Calculated properties

MoWO6 (molybdenum tungsten oxide) (space group P4mm), -1.6% biaxial strain parallel to (001)
functional: SevenNet-0 (machine-learned potential)
strain energy: 9.603 meV/atom
average in-plane stress (σxx + σyy)/2 (tensile > 0): -6.440 GPa

Sr3HfTiO7 (strontium hafnium titanium oxide) (space group I4mm), +0.75% axial strain in the [001] direction
functional: PBEsol
strain energy: 0.503 meV/atom
uniaxial stress (+ tensile, − compressive): 1.742 GPa

Ga5AlN6 (gallium aluminum nitride) (space group P3m1), -0.5% biaxial strain parallel to (0001)
functional: PET-OMat-S+D3(BJ) (machine-learned potential)
strain energy: 0.741 meV/atom
average in-plane stress (σxx + σyy)/2 (tensile > 0): -2.131 GPa

Cd5ZnSSe5 (space group Cm), +2.4% uniaxial strain along [010], other dimensions held
functional: Stillinger-Weber (force field)
strain energy: 4.848 meV/atom
uniaxial stress (+ tensile, − compressive): 2.424 GPa

In2Ga2Se3Te (space group P3m1), -3% biaxial strain in the (0001) plane
functional: PBE+D3(BJ)
strain energy: 14.53 meV/atom
average in-plane stress (σxx + σyy)/2 (tensile > 0): -2.821 GPa

B20 cobalt monosilicide (space group P213), -1.5% biaxial strain parallel to (001)
functional: PBEsol
strain energy: 6.923 meV/atom
average in-plane stress (σxx + σyy)/2 (tensile > 0): -7.079 GPa

Al3P2As (space group P3m1), +0.5% axial strain in the [0001] direction
functional: PBE
strain energy: 0.230 meV/atom
uniaxial stress (+ tensile, − compressive): 0.685 GPa

Mg2CdZn3O6 (magnesium cadmium zinc oxide) (space group P3m1), +2% biaxial strain parallel to (0001)
functional: MACE-MPA-0 (machine-learned potential)
strain energy: 5.029 meV/atom
average in-plane stress (σxx + σyy)/2 (tensile > 0): 2.994 GPa

L10 FeNi, (100) in-plane biaxial strain of +3%, no out-of-plane cell relaxation
functional: SevenNet-l3i5 (machine-learned potential)
strain energy: 31.25 meV/atom
average in-plane stress (σxx + σyy)/2 (tensile > 0): 13.86 GPa

tungsten disulfide (space group P63/mmc), uniaxial strain ∥ [11-20]: +3%, transverse dimensions constant
functional: GFN1-xTB (tight binding)
strain energy: 9.028 meV/atom
uniaxial stress (+ tensile, − compressive): 5.435 GPa

magnesium orthosilicate (space group Fd-3m), uniaxial strain ∥ [001]: +2%, transverse dimensions constant
functional: PBEsol
strain energy: 3.370 meV/atom
uniaxial stress (+ tensile, − compressive): 6.056 GPa

Na2NiO2 (sodium nickel oxide) (space group Immm), +3% axial strain in the [100] direction
functional: PBEsol
strain energy: 7.577 meV/atom
uniaxial stress (+ tensile, − compressive): 6.625 GPa

D022 TiAl3 (space group I4/mmm), +3% biaxial strain in the (001) plane, other dimensions held
functional: EAM (force field)
remark: doubtful: it relaxed to a cell whose proportions differ from the given one's by over 8%
strain energy: 21.72 meV/atom
average in-plane stress (σxx + σyy)/2 (tensile > 0): 6.247 GPa

Cd2AsCl (space group P3m1), +1.2% biaxial strain parallel to (0001)
functional: PET-OMAD-S+D3(BJ) (machine-learned potential)
remark: doubtful: it relaxed to a cell whose proportions differ from the given one's by over 8%
strain energy: 1.754 meV/atom
average in-plane stress (σxx + σyy)/2 (tensile > 0): 0.746 GPa

Ta10Ge3Si3 (space group Fmm2), uniaxial strain ∥ [100]: +2%, transverse dimensions constant
functional: PET-OMat-S (machine-learned potential)
strain energy: 7.413 meV/atom
uniaxial stress (+ tensile, − compressive): 7.028 GPa

TiMo3S8 (titanium molybdenum sulfide) (space group P-6m2), (0001) in-plane biaxial strain of -3%, no out-of-plane cell relaxation
functional: r2SCAN+D3(BJ)
strain energy: 30.66 meV/atom
average in-plane stress (σxx + σyy)/2 (tensile > 0): -9.316 GPa